First-principles data

compound	space group	system	method	remark	result
ordered Cd₀.₅Hg₀.₅S	#33	biaxially strained by +1.5% in the (001) plane, cell otherwise fixed	r²SCAN+SOC	-	electron effective mass 0.08 m₀
SrB2MnO6	R-3	spins up-up-down	HSE06 hybrid DFT	-	maximum site-projected spin moment 2.953 μB; ΔE vs. the calculation with initially parallel spins 4.438 meV per Mn atom
Cu₂HgSiS₂TeSe	#1	(001) plane strained biaxially by -1.5%	optPBE-vdW	doubtful	directionally averaged hole effective mass (harmonic mean) 0.673 m₀
Zr₂Pd₂InAs	#122	-	GGA-PBEsol	-	G_VRH 53.56 GPa; Hill Young's modulus E_H 141.7 GPa; C11 191.1 GPa; C12 101.9 GPa; C13 106.9 GPa
zinc-blende beryllium telluride	-	[110], [001] shear strain component = +2.25%	GFN1-xTB (tight binding)	-	strain energy per atom 2.522 meV per atom; shear stress τ 1.678 GPa
rutile-type tantalum dioxide	-	biaxially strained by -3.6% in the (110) plane, cell otherwise fixed	PET-MAD-S 1.6 (machine-learned potential)	-	strain energy per atom 72.55 meV per atom; avg. in-plane stress (+ = tension) -31.58 GPa
AuTaBr₆	#148	4 GPa	r2SCAN meta-GGA	doubtful	directionally averaged hole effective mass (harmonic mean) 0.557 m₀
Ni₂TeSe₆	#162	-	AM05	-	ΔH_f -0.15 eV per atom
CaCu4SbAs	Cmmm	at 12 GPa	WC	-	calculated E_g 0.00 eV
MgCd₆S₇	#160	-	GGA-PBEsol	-	ΔH_f -0.73 eV per atom
Na₃BrI₂	#1	ordering with P1 symmetry, 50% of pairs unlike	MACE-MPA-0 (machine-learned potential)	-	polycrystalline transverse sound velocity 0.681 km s⁻¹; elastic-constant Debye temperature T_D 66.23 K
C₄H₆N₂O₄	#2	2 GPa	HSE06+D3(BJ)	-	electron effective mass 3.96 m₀